Calculated properties

r2SCAN meta-GGA predicts that an O atom (bonded to 2 In and 1 Ga; 3.01 Å from the defect) at interstitial H (charge -1; as H on metal; nearest metals In at 1.8 Å, Zn at 2.0 Å, Ga at 2.9 Å, Ga at 3.0 Å and Ga at 3.2 Å) in amorphous InGaZnO4 (remark: not checked against measurements; a learned potential made the glass; usually not the lowest form at this charge; includes a lasting rearrangement of the glass; without the cell's charged background, about 0.2 eV higher per unit of positive charge; with the core hole its sign may differ) has an initial-state oxygen 1s core-electron binding energy minus its mean value in the film without defects of -0.48 eV and an initial-state chemical shift of the O 1s XPS binding energy from the same atom's defect-free value of 0.02 eV.